Relaxed structures from a DFT study of Zn at the coincidence interface of Ru(0001) with Ta-terminated WC-type TaN(0001)

They can include metastable forms and reference structures, such as a clean host or a free molecule. Learned potentials proposed many of the starting structures, and made any amorphous part.

A slab (N39Ru96Ta52Zn), relaxed in r2SCAN with the first 42 atoms held:
188
Lattice="10.8172 0 0 -5.4086 9.368 0 0 0 34.49" pbc="T T F"
N 2.883 0.714 13.628
N 8.751 2.142 13.628
N 0.848 2.871 13.631
N 4.58 6.51 13.628
N -3.352 7.194 13.631
N 2.492 8.67 13.631
N 5.404 9.367 13.605
N 5.805 1.44 13.663
N 3.747 3.616 13.663
N 6.661 4.31 13.663
N -1.231 5.018 13.668
N 1.672 5.795 13.668
N -0.453 7.921 13.668
Ta 4.495 0.215 15.116
Ta 7.492 1 15.118
Ta -0.374 1.65 15.082
Ta 2.523 2.375 15.118
Ta 5.404 3.122 15.115
Ta 8.376 3.787 15.116
Ta 0.52 4.523 15.118
Ta 3.342 5.363 15.116
Ta 6.198 5.991 15.118
Ta -1.757 6.651 15.118
Ta 1.225 7.56 15.118
Ta 4.16 8.221 15.082
Ta -3.798 8.863 15.082
Ru 4.09 2.314 17.349
Ru 6.762 2.387 17.349
Ru 5.362 4.665 17.349
Ru 2.726 0.024 17.378
Ru 1.235 2.34 17.374
Ru 9.427 2.351 17.378
Ru 2.607 4.584 17.386
Ru -2.748 4.813 17.386
Ru 4.06 6.991 17.378
Ru -4.005 7.124 17.374
Ru 0.128 9.337 17.386
Ru 2.757 9.27 17.374
Ru 5.404 9.367 17.368
Ru -0.106 4.707 17.526
Ru 1.378 6.925 17.526
Ru -1.285 7.102 17.526
Zn 5.816 1.441 4.501
Ta 4.538 0.202 6.505
Ta 7.533 0.947 6.502
Ta -0.407 1.68 6.502
Ta 2.513 2.398 6.492
Ta 5.391 3.171 6.506
Ta 8.303 3.828 6.494
Ta 0.412 4.563 6.503
Ta 3.319 5.295 6.508
Ta 6.232 6.008 6.505
Ta -1.674 6.713 6.508
Ta 1.237 7.465 6.495
Ta 4.162 8.168 6.501
Ta -3.748 8.879 6.501
N 0 -0.001 7.966
N 2.898 0.719 7.969
N 5.819 1.441 7.957
N 8.746 2.167 7.968
N 0.834 2.885 7.961
N 3.73 3.613 7.972
N 6.657 4.331 7.973
N -1.253 5.038 7.965
N 1.657 5.768 7.965
N 4.571 6.487 7.971
N -3.333 7.2 7.971
N -0.423 7.911 7.972
N 2.497 8.638 7.969
Ta 4.573 0.24 9.361
Ta 7.481 0.961 9.358
Ta -0.417 1.682 9.358
Ta 2.494 2.404 9.361
Ta 5.405 3.12 9.364
Ta 8.319 3.841 9.364
Ta 0.414 4.564 9.364
Ta 3.323 5.287 9.368
Ta 6.238 6.003 9.367
Ta -1.668 6.721 9.368
Ta 1.242 7.446 9.365
Ta 4.156 8.166 9.36
Ta -3.748 8.886 9.36
N 10.813 -0.001 10.789
N 2.909 0.721 10.797
N 5.817 1.44 10.802
N 8.732 2.16 10.797
N 0.833 2.886 10.797
N 3.742 3.606 10.806
N 6.655 4.319 10.807
N -1.249 5.04 10.806
N 1.659 5.769 10.806
N 4.574 6.484 10.8
N -3.33 7.2 10.8
N -0.423 7.924 10.807
N 2.486 8.648 10.798
Ta 4.564 0.237 12.239
Ta 7.479 0.96 12.235
Ta -0.416 1.681 12.221
Ta 2.495 2.406 12.236
Ta 5.404 3.122 12.244
Ta 8.323 3.836 12.24
Ta 0.42 4.567 12.245
Ta 3.326 5.293 12.241
Ta 6.24 5.999 12.237
Ta -1.669 6.716 12.246
Ta 1.237 7.451 12.245
Ta 4.154 8.17 12.222
Ta -3.75 8.883 12.222
Ru 1.35 0.782 19.502
Ru 4.094 0.776 19.525
Ru 6.78 0.801 19.535
Ru 9.457 0.782 19.501
Ru -0.03 3.121 19.549
Ru 2.704 3.091 19.536
Ru 5.403 3.123 19.514
Ru 8.09 3.162 19.526
Ru 4.025 5.43 19.526
Ru 6.726 5.476 19.536
Ru -2.699 7.829 19.548
Ru 2.712 7.787 19.549
Ru 5.403 7.803 19.502
Ru 1.341 5.42 19.598
Ru -1.393 5.492 19.598
Ru 0.036 7.823 19.597
Ru 2.703 0.01 21.641
Ru 8.118 0 21.641
Ru 1.344 2.332 21.64
Ru 4.057 2.337 21.641
Ru 6.757 2.347 21.642
Ru 9.449 2.338 21.641
Ru 5.398 4.681 21.641
Ru 4.06 7.017 21.641
Ru 6.751 7.034 21.64
Ru 5.404 9.367 21.621
Ru 5.417 0.015 21.653
Ru -0.017 4.677 21.678
Ru 2.707 4.663 21.653
Ru 8.088 4.686 21.654
Ru -1.356 7.039 21.678
Ru 1.36 7.018 21.677
Ru 1.345 0.778 23.799
Ru 4.053 0.78 23.805
Ru 6.759 0.783 23.808
Ru 9.463 0.781 23.799
Ru -0.007 3.117 23.803
Ru 2.698 3.118 23.808
Ru 5.403 3.123 23.797
Ru 8.107 3.125 23.806
Ru -1.363 5.465 23.807
Ru 1.349 5.461 23.808
Ru 4.048 5.464 23.806
Ru 6.751 5.468 23.807
Ru -2.714 7.811 23.803
Ru -0.003 7.811 23.807
Ru 2.704 7.808 23.803
Ru 5.401 7.809 23.799
Ru 2.698 0.002 25.943
Ru 5.402 0.002 25.943
Ru 10.811 0 25.943
Ru 1.344 2.341 25.942
Ru 4.052 2.343 25.943
Ru 6.753 2.342 25.943
Ru 9.458 2.34 25.943
Ru -0.006 4.682 25.946
Ru 2.7 4.683 25.943
Ru 5.403 4.682 25.942
Ru 8.105 4.683 25.943
Ru -1.359 7.027 25.946
Ru 1.348 7.026 25.946
Ru 4.053 7.026 25.943
Ru 6.754 7.028 25.942
Ru 2.7 9.367 25.942
Ru 1.348 0.782 27.988
Ru 4.054 0.784 27.989
Ru 6.755 0.78 27.99
Ru 9.459 0.781 27.988
Ru -0.007 3.123 27.987
Ru 2.699 3.124 27.99
Ru 5.403 3.123 27.991
Ru 8.104 3.123 27.989
Ru -1.359 5.466 27.987
Ru 1.347 5.462 27.987
Ru 4.054 5.462 27.989
Ru 6.757 5.464 27.99
Ru -2.709 7.808 27.987
Ru -0.003 7.808 27.987
Ru 2.7 7.806 27.987
Ru 5.405 7.806 27.988

A slab (N39Ru95Ta52Zn), relaxed in r2SCAN with the first 42 atoms held:
187
Lattice="10.8172 0 0 -5.4086 9.368 0 0 0 34.49" pbc="T T F"
N 2.883 0.714 13.628
N 8.751 2.142 13.628
N 0.848 2.871 13.631
N 4.58 6.51 13.628
N -3.352 7.194 13.631
N 2.492 8.67 13.631
N 5.404 9.367 13.605
N 5.805 1.44 13.663
N 3.747 3.616 13.663
N 6.661 4.31 13.663
N -1.231 5.018 13.668
N 1.672 5.795 13.668
N -0.453 7.921 13.668
Ta 4.495 0.215 15.116
Ta 7.492 1 15.118
Ta -0.374 1.65 15.082
Ta 2.523 2.375 15.118
Ta 5.404 3.122 15.115
Ta 8.376 3.787 15.116
Ta 0.52 4.523 15.118
Ta 3.342 5.363 15.116
Ta 6.198 5.991 15.118
Ta -1.757 6.651 15.118
Ta 1.225 7.56 15.118
Ta 4.16 8.221 15.082
Ta -3.798 8.863 15.082
Ru 4.09 2.314 17.349
Ru 6.762 2.387 17.349
Ru 5.362 4.665 17.349
Ru 2.726 0.024 17.378
Ru 1.235 2.34 17.374
Ru 9.427 2.351 17.378
Ru 2.607 4.584 17.386
Ru -2.748 4.813 17.386
Ru 4.06 6.991 17.378
Ru -4.005 7.124 17.374
Ru 0.128 9.337 17.386
Ru 2.757 9.27 17.374
Ru 5.404 9.367 17.368
Ru -0.106 4.707 17.526
Ru 1.378 6.925 17.526
Ru -1.285 7.102 17.526
Ta 4.573 0.239 6.505
Ta 7.483 0.96 6.504
Ta -0.42 1.682 6.5
Ta 2.493 2.402 6.504
Ta 5.405 3.122 6.507
Ta 8.317 3.843 6.506
Ta 0.412 4.564 6.506
Ta 3.324 5.283 6.505
Ta 6.237 6.003 6.504
Ta -1.667 6.724 6.506
Ta 1.243 7.445 6.506
Ta 4.156 8.165 6.5
Ta -3.748 8.886 6.5
N 10.813 -0.001 7.963
N 2.909 0.721 7.968
N 5.819 1.441 7.972
N 8.732 2.162 7.968
N 0.829 2.884 7.968
N 3.741 3.603 7.972
N 6.653 4.322 7.972
N -1.252 5.043 7.973
N 1.66 5.765 7.973
N 4.573 6.484 7.968
N -3.332 7.204 7.968
N -0.421 7.926 7.973
N 2.49 8.647 7.968
Ta 4.571 0.24 9.365
Ta 7.483 0.96 9.362
Ta -0.419 1.681 9.356
Ta 2.493 2.403 9.362
Ta 5.404 3.122 9.367
Ta 8.318 3.841 9.365
Ta 0.413 4.564 9.366
Ta 3.325 5.285 9.365
Ta 6.238 6.003 9.362
Ta -1.668 6.723 9.366
Ta 1.242 7.446 9.366
Ta 4.155 8.167 9.356
Ta -3.748 8.886 9.356
N 10.813 -0.001 10.786
N 2.908 0.721 10.797
N 5.816 1.44 10.807
N 8.732 2.16 10.797
N 0.832 2.886 10.798
N 3.742 3.606 10.806
N 6.655 4.32 10.807
N -1.249 5.042 10.807
N 1.66 5.768 10.807
N 4.574 6.484 10.797
N -3.33 7.2 10.798
N -0.423 7.924 10.807
N 2.486 8.648 10.798
Ta 4.564 0.237 12.241
Ta 7.479 0.96 12.236
Ta -0.416 1.681 12.221
Ta 2.495 2.406 12.236
Ta 5.404 3.122 12.245
Ta 8.323 3.837 12.241
Ta 0.419 4.567 12.245
Ta 3.326 5.293 12.241
Ta 6.24 6 12.236
Ta -1.669 6.717 12.245
Ta 1.237 7.451 12.246
Ta 4.154 8.169 12.221
Ta -3.75 8.883 12.221
Ru 1.352 0.783 19.499
Ru 4.094 0.775 19.527
Ru 6.783 0.8 19.537
Ru 9.457 0.783 19.498
Ru -0.028 3.12 19.548
Ru 2.706 3.092 19.535
Ru 5.405 3.125 19.516
Ru 8.091 3.162 19.525
Ru 4.028 5.429 19.522
Ru 6.726 5.475 19.532
Ru -2.697 7.83 19.547
Ru 2.714 7.788 19.547
Ru 5.404 7.804 19.514
Ru 1.342 5.42 19.596
Ru -1.392 5.493 19.597
Ru 0.037 7.824 19.596
Ru 10.815 0 21.618
Ru 1.347 2.334 21.638
Ru 4.059 2.337 21.642
Ru 6.759 2.348 21.641
Ru 9.45 2.34 21.638
Ru 2.709 4.663 21.65
Ru 4.062 7.018 21.637
Ru 6.753 7.034 21.637
Ru 2.705 0.009 21.653
Ru 5.42 0.015 21.653
Ru 8.122 0.001 21.653
Ru -0.015 4.677 21.678
Ru 5.4 4.683 21.654
Ru 8.09 4.685 21.651
Ru -1.352 7.041 21.676
Ru 1.361 7.019 21.674
Ru 1.346 0.781 23.794
Ru 4.054 0.779 23.81
Ru 6.765 0.781 23.811
Ru 9.468 0.783 23.795
Ru -0.004 3.116 23.804
Ru 2.702 3.12 23.802
Ru 5.406 3.127 23.8
Ru 8.11 3.126 23.8
Ru -1.361 5.467 23.808
Ru 1.354 5.463 23.807
Ru 4.049 5.465 23.8
Ru 6.757 5.47 23.803
Ru -2.709 7.811 23.799
Ru 0 7.812 23.801
Ru 2.707 7.807 23.799
Ru 5.406 7.81 23.805
Ru 2.699 0 25.948
Ru 5.407 0.005 25.941
Ru 1.352 2.347 25.941
Ru 4.059 2.342 25.94
Ru 6.755 2.342 25.94
Ru 9.459 2.346 25.942
Ru -0.003 4.683 25.936
Ru 2.701 4.679 25.943
Ru 5.407 4.687 25.947
Ru 8.111 4.679 25.943
Ru -1.348 7.029 25.945
Ru 1.345 7.026 25.946
Ru 4.073 7.034 25.914
Ru 6.743 7.037 25.913
Ru 2.708 9.366 25.948
Ru 5.407 9.352 25.914
Ru 1.359 0.818 27.984
Ru 4.056 0.785 27.993
Ru 6.759 0.78 27.992
Ru 9.458 0.814 27.985
Ru -0.002 3.125 27.981
Ru 2.707 3.123 27.982
Ru 5.407 3.127 27.994
Ru 8.106 3.121 27.982
Ru 4.031 5.44 27.985
Ru 6.785 5.441 27.987
Ru -1.355 5.467 27.981
Ru 1.351 5.462 27.982
Ru -2.671 7.798 27.984
Ru 0.002 7.812 27.979
Ru 2.672 7.797 27.984
Zn 5.409 7.808 28.216
